DFT results

ZrGe2SiO8 (space group C2), C2 order with 50% unlike pairs | r²SCAN | theoretical electronic band gap: 4.71 eV
tetragonal silver thiogallate | HSE06@PBE | theoretical electronic band gap: 2.21 eV; vs lab value: band gap 2.64 eV (chalcopyrite)